Simulation summary

| Formula | System | Functional | Remark | Result |
|---|---|---|---|---|
| hydroxylated α-Al₂O₃ (0001) facet with bridge-bonded OH at a surface concentration of 15.3/nm² | C atom (in a molecule with no bond to the surface; bonded to 3 H and Si; one of 3 alike) of intact adsorbed SiMe3(OMe), adsorption density 0.73 nm⁻² | PBEsol ΔSCF on r2SCAN+rVV10 geometries | not checked against measurements | core-level C 1s binding-energy shift (relative to C bonded to 3 H and Si in gaseous SiMe3(OMe)) -0.83 eV |
| hydroxylated monoclinic HfO2(001), with 7.6 bridging OH per nm² | C atom (in C6H17HfN2O; bonded to 3 H and N; one of 2 alike) of the adsorbed product of the step O-Hf(NEtMe)3* + H2O → O-Hf(NEtMe)2(OH)* + HNEtMe (earlier: Hf(NEtMe)4 binds at O-H and loses NEtMe as HNEtMe), coverage 0.95 per nm² | HSE06 ΔSCF on r2SCAN+rVV10 geometries | not checked against measurements; the product may have lower forms | core-level C 1s binding-energy shift (relative to C bonded to 3 H and N in gaseous Hf(NEtMe)4, a mean over 4 such atoms) -0.51 eV |
| α-cristobalite SiO2(101) with 4.9 single silanols per nm² | C atom (in a molecule with no bond to the surface; bonded to 3 H and Ga) of intact adsorbed GaMe, coverage 0.61 per nm² | HSE06 ΔSCF on r2SCAN+rVV10 geometries | not checked against measurements; at best metastable, as a reacted form is lower | core-level C 1s binding-energy shift (relative to C bonded to 3 H and Ga in gaseous GaMe) -0.67 eV |